| compound | space group | functional | volume [Å³ per atom] |
|---|---|---|---|
| Na₃Tl₃MnCl₈ | R-3m, no. 166 | r2SCAN+U+rVV10 | 27.2 |